First-principles data

According to HISS, a regular Si-O bond near the interface of monoclinic HfO2(001) on amorphous SiO2 (0.6 Å into the amorphous SiO2 from interface 1, total charge 0, reaction: Si-O + H2 → Si-H + H-O) (remark: one path at one site in one model; the bonds that change differ from those named; may include a change elsewhere in the stack; more than one step, with one saddle converged; not checked against measurements) has an activation barrier in the forward direction of 2.37 eV and a reverse barrier of 1.33 eV.
According to r2SCAN+rVV10, an O vacancy near the interface of La-doped HfO2/SiO2 on Si(001) (0.2 Å into the amorphous HfO2 from interface 2, the first interface of SiO2 with HfO2, total charge 0, reaction: the O vacancy + H2 → 2 H on its cations) (remark: one path at one site in one model; the bonds that change differ from those named; not checked against measurements) has an activation barrier in the forward direction of 0.27 eV, a reverse barrier of 0.65 eV and a ΔE = E_final − E_initial of -0.38 eV.
At the HISS level, a threefold-coordinated As atom (two Ga neighbors, one Al neighbor, one dangling bond) near the Al2O3/As-terminated GaAs(001) interface (1.0 Å into the GaAs from interface 2, the lower As-terminated (001) face of GaAs against Al2O3, total charge 0, reaction: As• + H2 → As-H + H) (remark: one path at one site in one model; the released atom ends up bonded, not free; not checked against measurements) shows an activation barrier in the forward direction of 0.67 eV.
According to r2SCAN+rVV10, V_O near the SiO2/GaN interface on the polar faces of GaN (3.0 Å into the amorphous SiO2 from interface 1, the Ga face, (0001), of GaN against SiO2, total charge 0, reaction: Si-Si + H2 → Si-H + H-Si) (remark: one path at one site in one model; may include a change elsewhere in the stack; not checked against measurements) has an activation barrier in the forward direction of 2.52 eV, a reverse barrier of 2.60 eV and a ΔE = E_final − E_initial of -0.08 eV.
At the r2SCAN level, a dangling bond of Ge3≡Ge• type near the Ge(001)/Al2O3 interface (0.7 Å into the Ge from interface 1, the upper (001) face of Ge against Al2O3, total charge +1, reaction: Ge-H + H on an anion → bare Ge + H2) (remark: one path at one site in one model; an end point may not be fully relaxed; the reactants have a lower arrangement; not checked against measurements) shows an activation barrier in the forward direction of 2.17 eV and a ΔE = E_final − E_initial of 0.79 eV.
According to HSE06, a Si dangling bond (backed by two Si and one Ge, a model of the Pb1 centre) near the interface of SiO2/Si0.75Ge0.25(001) strained to Si (1.0 Å into the Si0.75Ge0.25 from interface 1, total charge -1, reaction: Si-H + H in a bond of the channel → bare Si + H2) (remark: one path at one site in one model; the bonds that change differ from those named; the reactants have a lower arrangement; this method missed its lab check) has an activation barrier in the forward direction of 1.24 eV.
At the r2SCAN level, a dangling bond of Ge3≡Ge• type near the Ge(001)/SiO2 interface (0.7 Å into the Ge from interface 1, total charge 0, reaction: Ge• + H2 → Ge-H + H) (remark: one path at one site in one model; not checked against measurements) shows an activation barrier in the forward direction of 1.54 eV, a reverse barrier of 0.04 eV and a ΔE = E_final − E_initial of 1.50 eV.
According to HSE06, a regular Ga-O bond near the interface of amorphous SiO2 on β-Ga2O3(010) (1.5 Å into the β-Ga2O3 from interface 1, total charge 0, reaction: Ga-O + H2 → Ga-H + H-O) (remark: one path at one site in one model; not checked against measurements) has an activation barrier in the forward direction of 1.23 eV, a reverse barrier of 0.71 eV and a ΔE = E_final − E_initial of 0.52 eV.
At the r2SCAN level, a •Si≡O_3 centre near the Si(001)/SiO2 interface (model 2) (2.6 Å into the amorphous SiO2 from interface 1, total charge 0, reaction: among the atoms of Si• + HCl, a step that breaks H-Cl and Si-H and forms Si-H and Si-Cl) (remark: one path at one site in one model; a more direct path may be much lower; not checked against measurements) shows an activation barrier in the forward direction of 1.22 eV and a reverse barrier of 0.71 eV.
At the HISS level, a Si₂Ge≡Si• defect at a HfO2/SiO2 dielectric on Si0.75Ge0.25(001) pseudomorphic to Si (0.4 Å into the Si0.75Ge0.25 from interface 1, the upper (001) face of Si0.75Ge0.25 against SiO2, total charge 0, reaction: Si• + H2O → Si-OH + H) (remark: one path at one site in one model; the released atom ends up bonded, not free; the start differs between HSE06 and r2SCAN; not checked against measurements) shows an activation barrier in the forward direction of 1.14 eV.
At the HISS level, O vacancy in the vicinity of the a-InGaZn4O7/a-HfO2 interface (1.0 Å into the amorphous HfO2 from interface 1, total charge +2, reaction: H in the O vacancy + H on a nearby anion → the vacancy + H2) (remark: one path at one site in one model; an end point may not be fully relaxed; not checked against measurements) shows an activation barrier in the forward direction of 0.52 eV, a reverse barrier of 0.17 eV and a ΔE = E_final − E_initial of 0.34 eV.
According to HISS, oxygen atom at a regular site near the amorphous HfO2/amorphous In2O3 interface (5.5 Å into the amorphous HfO2 from interface 2, total charge +1, reaction: O-H → H on another O, sought towards the channel's middle) (remark: one path at one site in one model; the reactants have a lower arrangement; not checked against measurements) has an activation barrier in the forward direction of 0.33 eV and a ΔE = E_final − E_initial of 0.18 eV.
At the r2SCAN level, oxygen atom at a regular site near the amorphous Al2O3/amorphous InGaZnO4 interface (1.5 Å into the amorphous InGaZnO4 from interface 1, total charge +1, reaction: O-H → H on another O, sought towards the channel's middle) (remark: one path at one site in one model; not checked against measurements) shows an activation barrier in the forward direction of 0.73 eV, a reverse barrier of 0.32 eV and a ΔE = E_final − E_initial of 0.41 eV.
According to RPBE, a dangling bond of Ge3≡Ge• type near the Ge(001)/GeO2 interface (1.5 Å into the Ge from interface 2, total charge 0, reaction: Ge• + HF → Ge-F + H) (remark: one path at one site in one model; the released atom ends up bonded, not free; more than one step, with one saddle converged; the reactants have a lower arrangement; not checked against measurements) has an activation barrier in the forward direction of 1.37 eV.
At the RPBE level, a Ga DB backed by three N atoms near the Al0.25Ga0.75N(0001)/Al2O3 interface (0.9 Å into the Al0.25Ga0.75N from interface 1, the Ga face, (0001), of Al0.25Ga0.75N against Al2O3, total charge 0, reaction: Ga-H + HF → Ga-F + H2) (remark: one path at one site in one model; an end point may not be fully relaxed; not checked against measurements) shows an activation barrier in the forward direction of 0.26 eV.
According to HISS, host Si-O bond close to the interface of an amorphous La2O3 film on amorphous SiO2 (2.7 Å into the amorphous SiO2 from interface 1, total charge 0, reaction: Si-O + a free H atom → Si• + H-O) (remark: one path at one site in one model; an end point may not be fully relaxed; may include a change elsewhere in the stack; more than one step, with one saddle converged; not checked against measurements) has an activation barrier in the forward direction of 0.08 eV.
At the HISS level, a regular Hf-O bond near the interface of amorphous HfO2 on monolayer MoS2 (2.1 Å into the amorphous HfO2 from interface 1, total charge 0, reaction: Hf-O + H2 → Hf-H + H-O) (remark: one path at one site in one model; not checked against measurements) shows an activation barrier in the forward direction of 0.73 eV, a reverse barrier of 0.32 eV and a ΔE = E_final − E_initial of 0.40 eV.
According to HISS, a regular O atom near the interface of amorphous Al2O3 on amorphous In3GaZn2O8 (2.0 Å into the amorphous Al2O3 from interface 1, total charge +1, reaction: O-H → H on another O, sought towards the channel's middle) (remark: one path at one site in one model; not checked against measurements) has an activation barrier in the forward direction of 1.97 eV, a reverse barrier of 1.14 eV and a ΔE = E_final − E_initial of 0.83 eV.
According to LC-ωPBE, an Si2=N• dangling bond near the Si2N2O/Si(001) interface (0.9 Å into the amorphous Si2N2O from interface 1, total charge 0, reaction: N• + H2 → N-H + H) (remark: one path at one site in one model; the dangling bond's spin starts on another atom; the released atom ends up bonded, not free; an end point may not be fully relaxed; more than one step, with one saddle converged; not checked against measurements) has an activation barrier in the forward direction of 1.08 eV.
According to RPBE, an N dangling bond (backed by three Ga) near the interface of Al<sub>2</sub>SiO<sub>5</sub> on GaN(0001) (1.1 Å into the GaN from interface 2, the N face, (000-1), of GaN against Al2SiO5, total charge 0, reaction: among the atoms of N• + H2, a step that breaks N-H and forms N-H) (remark: one path at one site in one model; a more direct path may be much lower; not checked against measurements) has an activation barrier in the forward direction of 0.60 eV and a reverse barrier of 0.60 eV.
According to HISS, an O vacancy near the interface of SiO2 on the polar faces of 4H-SiC (3.1 Å into the amorphous SiO2 from interface 1, the Si face, (0001), of 4H-SiC against SiO2, total charge 0, reaction: Si-Si + H2 → Si-H + H-Si) (remark: one path at one site in one model; not checked against measurements) has an activation barrier in the forward direction of 1.93 eV, a reverse barrier of 2.81 eV and a ΔE = E_final − E_initial of -0.89 eV.
According to HSE06, host Al-O bond close to the interface of an amorphous Al2O3 film on amorphous InGaZn4O7 (2.9 Å into the amorphous Al2O3 from interface 1, total charge 0, reaction: Al-O + H2 → Al-H + H-O) (remark: one path at one site in one model; the reactants have a lower arrangement; not checked against measurements) has an activation barrier in the forward direction of 0.10 eV and a ΔE = E_final − E_initial of -0.09 eV.
At the r2SCAN+rVV10 level, O vacancy in the vicinity of the a-InGa3Zn2O8/a-Al2O3 interface (0.7 Å into the amorphous Al2O3 from interface 1, total charge 0, reaction: the O vacancy + H2 → 2 H on its cations) (remark: one path at one site in one model; the reactants have a lower arrangement; not checked against measurements) shows an activation barrier in the forward direction of 0.29 eV and a ΔE = E_final − E_initial of -1.81 eV.
According to HISS, O vacancy close to the GaN(0001)/Al2O3 interface (2.7 Å into the amorphous Al2O3 from interface 1, the Ga face, (0001), of GaN against Al2O3, total charge 0, reaction: the O vacancy + H2 → 2 H on its cations) (remark: one path at one site in one model; the reactants have a lower arrangement; not checked against measurements) has an activation barrier in the forward direction of 0.30 eV and a ΔE = E_final − E_initial of -1.52 eV.
According to r2SCAN, a near-interface O vacancy at Al2O3 on cation-terminated In0.5Ga0.5As(001) (5.8 Å into the amorphous Al2O3 from interface 1, the upper cation-terminated (001) face of In0.5Ga0.5As against Al2O3, total charge +1, reaction: H in the O vacancy → the vacancy + H on a nearby anion) (remark: one path at one site in one model; not checked against measurements) has an activation barrier in the forward direction of 2.44 eV.
At the r2SCAN level, an O vacancy near the interface of amorphous SiO2 on amorphous InGaZnO4 (model 2) (1.8 Å into the amorphous SiO2 from interface 1, total charge 0, reaction: Si-Si + H2O → Si-OH + H-Si) (remark: one path at one site in one model; the bonds that change differ from those named; may include a change elsewhere in the stack; more than one step, with one saddle converged; not checked against measurements) shows an activation barrier in the forward direction of 0.40 eV and a reverse barrier of 2.67 eV.
According to HISS, an O dangling bond with a single Hf back neighbor near the interface of an amorphous HfO2 film on monolayer WS2 (1.4 Å into the amorphous HfO2 from interface 1, total charge 0, reaction: O-H + H′2 → O-H′ + HH′) (remark: one path at one site in one model; not checked against measurements) has an activation barrier in the forward direction of 1.82 eV, a reverse barrier of 1.75 eV and a ΔE = E_final − E_initial of 0.07 eV.
According to HSE06, an O vacancy near the interface of orthorhombic Hf0.5Zr0.5O2(100) on amorphous SiO2 (1.8 Å into the orthorhombic Hf0.5Zr0.5O2 from interface 2, total charge +1, reaction: H in the O vacancy → the vacancy + H on a nearby anion) (remark: one path at one site in one model; an end point may not be fully relaxed; may include a change elsewhere in the stack; the path dips below its start; not checked against measurements) has an activation barrier in the forward direction of 2.09 eV and a ΔE = E_final − E_initial of 1.11 eV.
At the HISS level, a regular O atom near the interface of amorphous HfO2 on amorphous InGaZnO4 (3.1 Å into the amorphous HfO2 from interface 1, total charge +1, reaction: O-H → H on another O, sought towards the channel's middle) (remark: one path at one site in one model; not checked against measurements) shows an activation barrier in the forward direction of 0.25 eV, a reverse barrier of 0.67 eV and a ΔE = E_final − E_initial of -0.42 eV.
According to r2SCAN, an N dangling bond (backed by two Si) near the interface of Si3N4 on the polar faces of Al0.25Ga0.75N (3.3 Å into the amorphous Si3N4 from interface 2, the N face, (000-1), of Al0.25Ga0.75N against Si3N4, total charge +1, reaction: N-H + H on an anion → bare N + H2) (remark: one path at one site in one model; a lower spin state wasn't relaxed; not checked against measurements) has an activation barrier in the forward direction of 5.13 eV.
At the HISS level, O vacancy in the vicinity of the a-Al2O3/a-ZrO2 interface (5.2 Å into the amorphous Al2O3 from interface 1, total charge +1, reaction: H in the O vacancy → the vacancy + H on a nearby anion) (remark: one path at one site in one model; not checked against measurements) shows an activation barrier in the forward direction of 1.68 eV, a reverse barrier of 1.24 eV and a ΔE = E_final − E_initial of 0.44 eV.
According to RPBE, regular Si-Si bond near the Si4O5N2/Si(001) interface (0.1 Å into the amorphous Si4O5N2 from interface 2, total charge 0, reaction: Si-Si + H2 → Si-H + H-Si) (remark: one path at one site in one model; more than one step, with one saddle converged; not checked against measurements) has an activation barrier in the forward direction of 1.94 eV and a reverse barrier of 0.86 eV.